Simulation summary

Al4IrLaSi2 in P4/mmm; r²SCAN; ΔH_f: -0.72 eV atom⁻¹
Al3O3N in Pm-3m; r2SCAN+rVV10; ΔH_f: -2.64 eV atom⁻¹
VCo2Si in Fm-3m; r²SCAN; density of states at the Fermi level: 0.668 per eV per atom
Co2MnN in C2; r²SCAN (remark: the magnetic order is undecided); net magnetic moment μ: 1.43 μB per atom
U2AsP in P6_3/mmc; r²SCAN; ΔH_f: -1.14 eV atom⁻¹
AgLuPbF6 in P-6; PBE0; atomic volume: 13.8 Å^3/atom
CaYTi2O6 in P21; r2SCAN+U; site magnetic moment (max.): 0.62 μ_B; saturation magnetization: 0.10 T; energy advantage of parallel spin alignment over the best alternative arrangement: 1 meV per magnetic atom
AuCs3C4 in I4/mmm; HSE; calculated bandgap: 3.19 eV